## KV₆S₈ [No. 147]
r2SCAN results
formation energy per atom: -1.34 eV atom⁻¹

## SiTe₂ [No. 122]
HSE06 results
formation energy per atom: -0.11 eV atom⁻¹